Relaxed structures from a DFT study of the etch step *Ti + *OH + HF(g) → *Ti-F + H2O(g) (HF turning OH into H2O; once the site has reacted with 1 HF) on bare anatase TiO2(001)

They can include metastable forms and reference structures, such as a clean host or a free molecule. Learned potentials proposed many of the starting structures, and made any amorphous part.

A slab (F2O71Ti36), relaxed in r2SCAN+rVV10 with the first 54 atoms held:
109
Lattice="11.3252 0 0 0 11.3252 0 0 0 25" pbc="T T F"
O 3.769 2.027 6
O 7.544 2.027 6
O 11.319 2.027 6
O 3.769 5.802 6
O 7.544 5.802 6
O 11.319 5.802 6
O 3.769 9.577 6
O 7.544 9.577 6
O 11.319 9.577 6
Ti 3.769 3.681 6.552
Ti 7.544 3.681 6.552
Ti 11.319 3.681 6.552
Ti 3.769 7.456 6.552
Ti 7.544 7.456 6.552
Ti 11.319 7.456 6.552
Ti 3.769 11.231 6.552
Ti 7.544 11.231 6.552
Ti 11.319 11.231 6.552
O 1.882 0.134 6.915
O 5.657 0.134 6.915
O 9.432 0.134 6.915
O 1.882 3.909 6.915
O 5.657 3.909 6.915
O 9.432 3.909 6.915
O 1.882 7.684 6.915
O 5.657 7.684 6.915
O 9.432 7.684 6.915
O 3.769 3.637 8.476
O 7.544 3.637 8.476
O 11.319 3.637 8.476
O 3.769 7.412 8.476
O 7.544 7.412 8.476
O 11.319 7.412 8.476
O 3.769 11.187 8.476
O 7.544 11.187 8.476
O 11.319 11.187 8.476
Ti 1.881 3.761 8.87
Ti 5.657 3.761 8.87
Ti 9.432 3.761 8.87
Ti 1.881 7.536 8.87
Ti 5.657 7.536 8.87
Ti 9.432 7.536 8.87
Ti 1.881 11.311 8.87
Ti 5.657 11.311 8.87
Ti 9.432 11.311 8.87
O 1.881 1.839 9.29
O 5.657 1.839 9.29
O 9.432 1.839 9.29
O 1.881 5.614 9.29
O 5.657 5.614 9.29
O 9.432 5.614 9.29
O 1.881 9.389 9.29
O 5.657 9.389 9.29
O 9.432 9.389 9.29
O 1.893 3.731 10.852
O 5.659 3.721 10.859
O 9.425 3.73 10.852
O 1.918 7.502 10.852
O 5.659 7.509 10.86
O 9.4 7.502 10.852
O 1.819 11.281 10.872
O 5.659 11.278 10.861
O 9.498 11.281 10.872
Ti 1.916 5.636 11.247
Ti 9.401 5.638 11.247
Ti 1.848 1.859 11.282
Ti 5.658 1.873 11.289
Ti 9.468 1.861 11.283
Ti 5.659 5.653 11.267
Ti 1.843 9.411 11.282
Ti 5.659 9.429 11.294
Ti 9.476 9.413 11.283
O 11.321 5.603 11.617
O 3.758 1.747 11.681
O 7.559 1.747 11.681
O 11.321 1.909 11.7
O 3.783 5.523 11.657
O 7.534 5.523 11.657
O 11.321 9.241 11.671
O 3.756 9.33 11.685
O 7.561 9.33 11.685
O 5.659 1.991 13.245
O 1.887 5.741 13.195
O 9.43 5.741 13.195
O 5.659 5.781 13.228
O 5.659 9.527 13.246
O 1.855 2.019 13.252
O 9.462 2.019 13.253
O 1.832 9.481 13.252
O 9.485 9.481 13.253
Ti 11.321 5.695 13.503
Ti 3.759 1.769 13.592
Ti 7.558 1.768 13.592
Ti 3.779 5.555 13.591
Ti 7.538 5.554 13.591
Ti 3.754 9.317 13.594
Ti 7.563 9.316 13.594
Ti 11.321 2.314 13.7
Ti 11.321 9.084 13.725
O 3.745 0.102 14.106
O 7.571 0.102 14.106
O 3.773 3.903 14.136
O 7.544 3.903 14.136
O 3.758 7.65 14.127
O 7.559 7.65 14.127
O 11.321 4.015 14.24
O 11.321 7.39 14.241
F 11.322 1.341 15.162
F 11.322 10.006 15.224
